Compound & Symmetry & Case & Method & Remark & Result & experimental value \\
\hline
La2PtPdP2 & P-6m2 & - & SOGGA & - & formation energy from the elements -1.4 eV atom⁻¹ & - \\
Hf3ZnAl2 & No. 123 & - & PET-MAD-S 1.6 (machine-learned potential) & - & formation energy from the elements -0.4 eV atom⁻¹ & - \\
Ca6MgCd3Al2 & No. 107 & - & HSE03 & - & electronic density of states near the Fermi level (within about 0.4 eV) 0.530 states/eV per atom & - \\
Mn5Hg2S6Se & No. 44 & - & PET-OMat-S (machine-learned potential) & not the ground state & G_Hill 16.17 GPa; Hill-averaged Young's modulus 44.07 GPa; Hill-averaged Poisson ratio 0.363; isotropic aggregate VP 4.019 km s⁻¹; aggregate shear-wave velocity VS 1.864 km s⁻¹; θD^el 216.3 K & - \\
Pb3GeSi6 & No. 160 & - & HISS & - & electronic density of states near the Fermi level (within about 0.2 eV) 0.038 states/eV per atom & - \\
Sr2TiNbO6 & No. 87 & in the Sr2AlNbO6 lattice & PBEsol+DMFT & - & computed bandgap 0.0 eV & - \\
Ga4NAs3 & No. 38 & - & HSE06 & - & electronic density of states near the Fermi level (within about 0.2 eV) 0.061 states/eV per atom & - \\
InGa2As3 & No. 44 & - & r²SCAN & - & formation energy from the elements -0.4 eV atom⁻¹ & - \\
Ga3PSb2 & Imm2 & - & PBEsol & - & mean atomic volume 25 Å³ per atom & - \\
α-PbBiVO5 & - & -1.5% strain along [001], no Poisson relaxation & PBEsol & - & static dielectric constant ε0 24 & - \\
HRhO2 & No. 31 & - & r²SCAN+D3(BJ) & - & mean atomic volume 9 Å³ per atom & - \\
InGa3P3Sb & No. 160 & -0.5% (0001) biaxial strain & r²SCAN+SOC & - & strain energy Es 0.581 meV atom⁻¹; mean in-plane stress σ∥ (positive = tensile) -0.793 GPa & - \\
ScAu5 & No. 216 & in the YAu5 lattice & r²SCAN & - & computed bandgap 0.0 eV & - \\
Al5Sn & No. 65 & - & PBEsol & without LO-TO splitting & highest-frequency Γ mode without LO–TO splitting 288 cm⁻¹ & - \\
WZ AlAs & - & - & DD-RSH-CAM & - & computed bandgap 2.5 eV & AlAs (F-43m): band gap 2.16 eV (approximate) \\
CaBiSe3 & No. 12 & - & TASK & - & hole eff. mass (directional harmonic avg.) 0.395 m₀ & - \\
SrCaIr2Fe2Si4 & No. 21 & - & PET-OMat-S (machine-learned potential) & - & K0 100 GPa & - \\
Sr8RuIr3 & Pm-3m & - & HSE06 & - & mean atomic volume 32 Å³ per atom & - \\
Cs2Sn2Te5S & No. 1 & - & PET-OMat-S (machine-learned potential) & - & mean atomic volume 44 Å³ per atom & - \\
PdNi2Al & No. 123 & at 7.5 GPa & r²SCAN & without LO-TO splitting & highest-frequency Γ mode without LO–TO splitting 332 cm⁻¹ & - \\
CaHf2Ir2 & No. 139 & - & HISS & - & computed bandgap 0.0 eV & - \\
MgZn4Se3Te2 & R3m & -1% biaxial strain in the (0001) plane & PBEsol & - & computed Eg (direct) 0.497 eV & - \\
CdZn3Se3Te & No. 160 & - & HSE06 & - & computed bandgap 1.7 eV & - \\
V2Se5 & No. 11 & - & r²SCAN+D3(BJ) & - & magnetic moment per atom 0.2 μ_B/atom & - \\